clean monoclinic HfO<sub>2</sub>(001) slab, surface Hf atom (bonded to 6 O, and to Cl of the adsorbate; 1.1 Å below the adsorbate-free surface's top heavy atom) beside reacted AlCl3 (split into AlCl2 (on Hf and O) and Cl (on Hf)), at a coverage of 0.95/nm² by r2SCAN ΔSCF on r2SCAN+rVV10 geometries (remark: its lab check passed, but had no case like this; the surface is metastable, as it has a lower form; other products may be lower; less sure for a transition metal in a compound) => Hf 4f7/2 BE shift from the substrate signal 0.15 eV, Hf 4f7/2 initial-state shift vs. the substrate line 0.05 eV, screening component of the substrate-referenced hafnium 4f7/2 binding-energy shift 0.10 eV